We ran DFT-r2SCAN on the (110) surface of Cu2ZnSiSe2S2 [C2] (ending in half a plane of Zn over Se, from the bulk band edges) and found that its electron affinity is 3.75 eV. We ran DFT-r2SCAN on Cu2BeSiS4 [#121] and found that its nearest neighbours (Be–S) is 2.15 Å, its nearest neighbours (Si–S) is 2.16 Å and its nearest neighbours (Cu–S) is 2.27 Å. When the (11-23) surface of Ti9O2N4 [P-3c1] (ending in half a plane of O2N4 over 9 Ti) is calculated with DFT-r2SCAN, the surface energy is 2.06 J/m². When Sn on Bi's site in Bi2Ge3O9 [P63/m] is calculated with DFT-HSE06, the transition level above valence band (+1/0) is 1.92 eV, the transition level below conduction band (+1/0) is 2.61 eV, the transition level above valence band (0/-1) is 2.21 eV and the transition level below conduction band (0/-1) is 2.32 eV. We ran r²SCAN with HSE06 band edges on the V_Mo defect in HoMoB4 [#55] (in the growth that favours it most) (remark: further charges may be stable) and found that its formation energy with Fermi level at valence band top (charge -1) is 3.91 eV, its formation energy with Fermi level at valence band top (charge -2) is 4.00 eV, its formation energy with Fermi level at valence band top (charge -3) is 4.70 eV and its formation energy with Fermi level at valence band top (charge -4) is 5.85 eV. We ran DFT-r2SCAN on a (110)-oriented NiCoCr4S8 surface [#216] (half a plane of S termination above half a plane of Cr, half a plane of S and NiCoCr2S4) and found that its work function is 5.42 eV. We ran DFT-r2SCAN on a (301)-oriented Hf5N2 surface [#15] (Hf5N2 termination above Hf5N2) and found that its work function is 3.21 eV. We ran DFT-HSE06 on the Ba_Hf-W_Hf complex in m-hafnia (remark: some electrons of Ba_Hf–W_Hf(-3) may be the host's own) and found that its binding energy (positive if they attract) (Ba_Hf(-2) + W_Hf(-1) → Ba_Hf–W_Hf(-3)) is -0.38 eV. We ran DFT-r2SCAN on the (130) surface of BaYCuS3 [Cmcm] (ending in Cu over Ba, from the bulk band edges) and found that its ionization potential is 4.02 eV. We ran r²SCAN with HSE06 band edges on the Al_Ti defect in Cu2TiTe3 [#12] and found that its transition level above valence band (0/-1) is 0.01 eV and its transition level below conduction band (0/-1) is 0.38 eV. When the Cl_O defect in C9H5CrNO4 [#14] (site 4e at 0.45 0.62 0.05) is calculated with DFT-HSE06, the transition level above valence band (+1/0) is 0.88 eV, the transition level below conduction band (+1/0) is 1.81 eV, the transition level above valence band (0/-1) is 2.51 eV and the transition level below conduction band (0/-1) is 0.18 eV. We ran DFT-r2SCAN on a (010)-oriented Sr7In3O2 surface [#65] (Sr termination above In and, on the other side, Sr2O termination above SrIn) and found that its mean surface energy is 0.55 J/m² and its mean tensile surface stress averaged over directions is 1.1 N/m.